Calculated properties

crystal  space group  functional  vibrational frequency with the highest IR intensity [cm⁻¹]  integrated intensity of the strongest infrared absorption band [km/mol]  total IR intensity [km/mol]  highest infrared-active longitudinal optical mode frequency [cm⁻¹]
HgCdS2  Pna2_1  r2SCAN+rVV10 and r2SCAN  202  438  1307  298
Ba3(BO3)(PO4)  P6_3mc  r2SCAN  1196  2831  7963  1256
AlCr5Se8  F-43m  r2SCAN and HSE06  322  1680  2643  335
Dy3CuSiS7  P6_3  r2SCAN  259  1237  4956  574
SrMg2Al2N4  Cm  r2SCAN  557  1795  8689  815
La2Cu2O5  C2/m  r2SCAN and HSE06  282  1254  6615  689
BaLa2PtO5  P4/mbm  r2SCAN  555  1706  7602  669
Nd4N2Se3  C2/c  r2SCAN  397  2187  8551  561
Mg(H2PO4)2·2H2O  P2_1/c  r2SCAN+rVV10 and r2SCAN  3048  4899  25352  3430
Li2Sn(OH)6  P2_1/c  r2SCAN  3420  1800  10562  3633
FeSbS  P2_1/c  r2SCAN  348  645  2590  444
Bi2Cu5B4O14  P-1  r2SCAN and HSE06  1210  5785  20611  1421